Computed values

1. bare (10-10) surface of GaN, ordered monolayer of the thiol C4H10S (R-SH → RS* + H*, R = butyl, H* on a surface anion), packing density 3.04 molecules/nm², 1 per supercell: rev-vdW-DF2 (remark: this kind of calculation missed its lab check) height of the monolayer's topmost atom above that of the uncoated surface, excluding hydrogen atoms 4.1 angstrom
2. unmodified niobium (110), ordered monolayer of the carboxylic acid C7H6O2 (R-COOH → RCOO* + ½ H2, R = phenyl), packing density 5.21 molecules/nm², 2 per supercell: rev-vdW-DF2 (remark: this kind of calculation missed its lab check; a carboxylate has bent over, and binds through its carbon too) height of the monolayer's topmost atom above that of the uncoated surface, excluding hydrogen atoms 6.1 angstrom